Simulation summary

| Compound | Space group | System | Theory | Remark | Result |
|---|---|---|---|---|---|
| NaLuRhSb | P4222 | - | HSE06 | - | N(E) within ~0.4 eV of EF 0.193 states/eV per atom |
| FeCoSi | Pnma | +2.4% biaxial strain in the (010) plane | r2SCAN | - | N(E) within ~0.4 eV of EF 0.676 states/eV per atom; spin polarisation in the vicinity of the Fermi level -47.51 %; largest atomic spin magnetic moment 2.336 Bohr magnetons |
| VMoTaO6 | P42nm | - | LAK | not the ground state; doubtful | N(E) within ~0.4 eV of EF 0.389 states/eV per atom |
| La8P3NS3 | R-3m | +2% biaxial strain in the (10-10) plane | optB88-vdW | - | N(E) within ~0.4 eV of EF 0.619 states/eV per atom |